Formula & Space group & Case & Method & Result \\
\hline
cubic Nb$_6$NiPt & Pm$\bar{3}$, No. 200 & - & HSE06 & computed energy gap 0.00 eV \\
cubic PtCo$_3$ & Pm$\bar{3}$m, No. 221 & - & r2SCAN & DOS within ~0.2 eV of E$_F$ 0.693 states/eV per atom; mean magnitude of the group velocity on the Fermi surface 4.107 10⁵ m/s; spin polarization around the Fermi energy -73.74 %; max. atomic spin moment m$_s$ 2.065 μ_B \\
hexagonal TiCoGe & P6$_3$/mmc, No. 194 & - & HSE06 & DOS within ~0.2 eV of E$_F$ 0.523 states/eV per atom \\
cubic Au$_2$CuSn & Fm$\bar{3}$m, No. 225 & P = 6 GPa & r2SCAN & DOS within ~0.2 eV of E$_F$ 0.258 states/eV per atom; mean magnitude of the group velocity on the Fermi surface 10.02 10⁵ m/s \\
Ca4Au4Si3Ge & R3 & - & LDA & computed energy gap 0.00 eV \\
trigonal InPbGaF$_6$ & P312, No. 149 & at the lattice parameters of InCdGaF$_6$ & HSE06 & computed direct gap E$_g$,dir 4.104 eV; median photon energy of the optical transitions 8.169 eV \\
trigonal InBi$_4$Se$_7$ & P$\bar{3}$m1, No. 164 & +1% (0001) biaxial strain & rVV10 & volume per atom 29.7 Å³ per atom \\
rhombohedral Lu$_6$MoO$_{12}$ & - & - & PBEsol & volume per atom 12.6 Å³ per atom \\
HfW4Si3C8 & P3m1 & - & LDA & DOS within ~0.4 eV of E$_F$ 0.445 states/eV per atom \\
hexagonal Ru$_2$Si & P6$_3$/mmc, No. 194 & - & WC & DOS within ~0.2 eV of E$_F$ 1.333 states/eV per atom \\
monoclinic EuI$_3$O$_9$ & P2$_1$/c, No. 14 & - & revPBE0 & max. atomic spin moment m$_s$ 5.887 μ_B \\
tetragonal Ti$_8$GaC$_4$ & I4/m, No. 87 & - & PET-OMAD-S (machine-learned potential) & elastic stiffness constant C$_{11}$ -820.4 GPa; elastic stiffness constant C$_{12}$ 1158 GPa; elastic stiffness constant C$_{13}$ 75.80 GPa; elastic stiffness constant C$_{33}$ 323.7 GPa; elastic stiffness constant C$_{44}$ 99.09 GPa \\